tetragonal AgKO (space group I4/mmm), silver-site vacancy | r²SCAN with HSE06 band edges | acceptor ionization energy (0/−1): 1.39 eV | (0/−1) charge transition level below the CBM: 1.55 eV
triclinic ordered CaZr0.25Ti0.75SiO5 (space group P-1), (01-1) slab, O termination above O and Ca2Si2O2 | r2SCAN | position of filled surface states above the valence band edge: 0.96 eV | direction-averaged surface stress (tensile positive): 1.9 N/m